Crystal; Case; Method; Density [g/cm³]; Mean distance to the nearest neighbour [Å]; Shortest distance from Ta to its first shell of neighbours [Å]; Longest distance from Ta to its first shell of neighbours [Å]; Mean transverse strain [%]
half-Heusler RuTaSb; +2.4% uniaxial strain along [001]; r²SCAN; 11.39; 2.674; 2.674; 2.674; -0.762